DFT results

Cu3La (10-11) in R-3m, no. 166
functional: r2SCAN+rVV10
surface energy: 1.30 J/m2

ZrGeSi in Cmcm, (010) surface
functional: r²SCAN
surface energy: 1.32 J/m2

BiYK2Te4 (100) in P2/m, no. 10
functional: r2SCAN+rVV10
surface energy: 0.49 J/m2

MgV2O6·2H2O (311) in C2/m, no. 12
functional: r2SCAN+rVV10
surface energy: 0.50 J/m2